When the reaction O-H* + AlMe3 → O-AlMe2* + CH4 (AlMe3 = trimethylaluminium) on methyl-terminated amorphous SiO2 with residual OH (2.8 Si-CH3 and 1.4 OH per nm²), a model of SiOCH (1.45 nm² of surface per supercell) is calculated with ωB97M-V//r2SCAN+rVV10 (remark: not checked against measurements; one patch of a glass that a learned potential made; the slab may have a lower form), the reaction energy with the products still adsorbed, referenced to the separated reactants is -2.30 eV, the ΔE_rxn (separated reactants → separated products) is -2.12 eV and the gaseous product desorption energy is 0.18 eV.
When the reaction Mo(N(CH3)2)3* → Mo(N(CH3)2)2* + N(CH3)2* on Si-terminated hexagonal MoSi2(10-11) is calculated with rev-vdW-DF2 (remark: this method puts whole depositions too far uphill), the reaction energy with each species adsorbed separately is -1.12 eV.
When the reaction Ru(chd)(CO)3 → Ru(chd)(CO)2* + CO* (Ru(chd)(CO)3 = tricarbonyl(1,3-cyclohexadiene)ruthenium) at a full inhibitor layer of pyridine (bound by pyridine → pyridine*; 2.5 per nm²) on bare Ru(0001) (1.57 nm² cell) is calculated with r2SCAN+rVV10 (remark: not checked against measurements; the inhibitors move aside, over an unknown barrier), the reaction energy with the products still adsorbed, referenced to the separated reactants is -2.54 eV.
We ran rev-vdW-DF2//r2SCAN+rVV10 on the reaction SiH4 → SiH3* + H* (opening one of the surface's Si-Si bonds) on dimerized Si(100)-(2×1) surface saturated with one Cl atom per dimer atom (1.18 nm² of surface per supercell) (remark: not checked against measurements) and found that its reaction energy with the products still adsorbed, referenced to the separated reactants is 0.55 eV.